Simulation summary

DFT-r2SCAN gives a Sc6PTe3Se2(010) slab (C2/m, #12) (terminated by TeSe over 2 Sc) a surface energy of 0.73 J/m².
r2SCAN+rVV10 gives a SnSr3S4(100) slab (I4/mmm, #139) (terminated by SnSr3S4 over SnSr3S4) a surface energy of 0.49 J/m².
r2SCAN+rVV10 gives the (10-2) surface of Cu(O2)F3 (P2/m) (ending in half a plane of Cu over OF) a surface energy of 0.41 J/m².
r2SCAN+U gives the (001) surface of NaFe(SO4)F·2H2O (P21/m) (ending in O over O and 2 H) a surface energy of 0.25 J/m².